DFT results

compound	symmetry	case	functional	remark	result
a-In–Ga–Zn–O with cation ratio In:Ga:Zn = 4:1:1	-	O atom (neighbours Zn at 1.97 Å (which has 4 O), In at 2.17 Å (5 O), In at 2.25 Å (6 O), In at 2.33 Å (6 O)), defect-free, quenched sample 1	LAK ΔSCF on r2SCAN geometries	not checked against measurements; a learned potential made the glass	ΔEB(O 1s) with respect to the pristine-film O average -0.18 eV
a free-standing (100) film of 8 cation layers cut from tetragonal (P42/nmc) HfO2	-	indexed on a 3.6 × 3.6 × 5.2 Å cell, with 2 × (O replaced by 2 F) on each face per 37 Å² cell	r2SCAN on r2SCAN+rVV10 geometries	not checked against measurements; it may have no barrier to the lower form; rough, as the bare film leaves this phase; only metastable	total-energy change per oxygen atom of the bare film replaced by 2 F, with uptake of HF and release of H2O (exothermic if negative) -2.081 eV
InP (F-43m) with Be replacing 3.12% of the In atoms (6.1×10²⁰ cm⁻³)	-	periodic array of neutral dopants, at the undoped r2SCAN+rVV10 lattice, no spin-orbit coupling	LAK on r2SCAN geometries	not checked against measurements	Fermi velocity relative to that of the undoped band, corrected for supercell zone folding 0.97; spectral weight of the unfolded band at the Fermi surface 97 %; Be-derived fraction of the band at the Fermi level EF 0.4 %; Fermi-surface band character from the original atom on the dopant site, before substitution 0.8 %
Ti on the Al site at the 180° domain boundary on the (21-30) plane in wurtzite AlN	-	an IDB* with a kink every 2½ cells, whose step moves those kinks, charge +1, one defect per 82 Å² of wall	r2SCAN on r2SCAN+rVV10 geometries	not checked against measurements; uncorrected for its images' field, which can attract the wall	binding energy between defect and domain wall, Eb > 0 for attraction 0.074 eV; magnitude of the defect energy difference between the two domains 0.000 eV
Σ39 (752)[-111] symmetric tilt grain boundary in bcc Ta	-	-	LAK + Landauer transport	the same calculation in r2SCAN missed its lab check	RA 0.821 fΩ m²; average electron reflection coefficient 57.4 %; conductance per area from the Landauer formula 0.6985 ×10¹⁵ S/m²
a-In–Ga–Zn–O with cation ratio In:Ga:Zn = 1:2:1	-	Ga atom (bonded to 4 O at 1.82 to 1.91 Å) (the lower in coupling of 2 such), defect-free, quenched sample 1	HSE06 on r2SCAN geometries	such values missed their lab check; a learned potential made the glass	⁷¹Ga quadrupolar coupling constant C_Q 22.0 MHz
amorphous InGaZnO4	-	Zn atom (bonded to 4 O; 3.58 Å from the defect) at interstitial H (charge -1; as a hydroxyl; nearest metals Ga at 2.2 Å, Zn at 2.4 Å, Ga at 2.4 Å, In at 2.9 Å and Ga at 3.0 Å)	r2SCAN meta-GGA	such values missed their lab check; a learned potential made the glass; metals trap two of the electrons, and in HSE06 such forms are almost never as stable as charge +1; includes a lasting rearrangement of the glass	⁶⁷Zn quadrupole coupling C_Q (eQV_zz/h) -14.6 MHz; quadrupole asymmetry parameter η 0.81
gas-phase reaction MgCp(OMe) → MgCp + OMe	-	-	ωB97M(2)//PBE0-D3(BJ)	not checked against measurements	bond dissociation enthalpy, ΔH_298 382.0 kJ/mol
polar orthorhombic (Pca21) HfO2 with In on 12.5% of the cation sites and compensating vacancies on 3.12% of the O sites	-	stress-free, one quasi-random Hf28In4O62 cell, uniform polarization reversal through the tetragonal structure	DFT-LDA	the same calculation in r2SCAN+rVV10 missed its lab check; the tetragonal structure is no minimum here, so the path may pass by others; real films switch at far lower fields	ideal coercive field from the steepest point of the switching energy profile, forward 14.5 MV/cm; theoretical intrinsic coercivity from the steepest slope of the polarization-reversal path, backward 7.4 MV/cm
ligand-exchange pathway from ScCl3 + Si2H6 to ScHCl2 + SiH3SiH2Cl in the gas phase	-	-	PW6B95-D3(BJ)//ωB97X-D3(BJ)	not checked against measurements	ΔH_rxn at 298 K 136.7 kJ/mol
HfZrO4	Pc	Si on Hf's site, polar orthorhombic phase, Hf and Zr in alternate (001) planes, charge +1, spin 1/2, about C1 symmetry, nucleus: Hf with 7 O at 2.04 to 2.22 Å, 2.04 Å from the atom with the most spin	PBEsol on HSE06 geometries	-	atomic spin population (Voronoi partitioning) -0.013 electrons
the reaction Ni(CH2CHCH2)Cp(g) + 13/5 Al(C2H5)3(g) → NiAl(s) + 8/5 Al(C2H5)2Cp(g) + 23/5 C2H4(g) + 33/10 H2(g)	-	-	ωB97M-V with measured sublimation enthalpies and rev-vdW-DF2's formation energy of the solid	this method missed its lab check	298 K reaction enthalpy 1.01 eV
amorphous SiO2 with 4.1 OH per nm²	-	MoCl5 adsorbed on a full inhibitor layer of benzotriazole (bound by benzotriazole + OH* → C6H4N3* + H2O; 2.1 per nm²), 1.45 nm² cell, gas at 10 Pa	transition-state theory on r2SCAN+rVV10	not checked against measurements; one patch of a glass that a learned potential made; the slab has a lower form; with estimated vibrations	log10(θ) at adsorption-desorption equilibrium for the intact molecule, 400 °C, reactions ignored -6.4
clean W(110)	-	reaction SiH3(NiPr2) → SiH2(NiPr2)* + H* (SiH3(NiPr2) = (diisopropylamino)silane), 1.13 nm² cell	RPBE//r2SCAN+rVV10	not checked against measurements; other bonds change too	ΔE, separated reactants → adsorbed products -2.33 eV
NiSi(010) (bare, space group Pnma, shortest axis b)	-	full inhibitor layer of (dimethylamino)trimethylsilane (bound by SiMe3(NMe2) → SiC5H14N* + ½ H2), 1.13 nm² cell, 0.9 molecules per nm²	r2SCAN+rVV10	another form might fill its gaps; the full layer is bonded otherwise than a lone molecule; the slab has a lower form	work function 3.29 eV
gaseous HfCl2(OMe)2⁺	-	doublet, cation of: dichlorodimethoxohafnium	ωB97X-D3(BJ)	-	centre-to-ligand Hf–Cl distance 2.303 Å; shortest Hf–O bond length (central atom to ligand) 1.854 Å; maximum centre-to-ligand Hf–O distance 2.166 Å; bond angle ∠(Cl–Hf–Cl) 115 degrees; smallest angle subtended at hafnium by its chlorine and oxygen neighbours 102 degrees; maximum bond angle θ(Cl-Hf-O) 115 degrees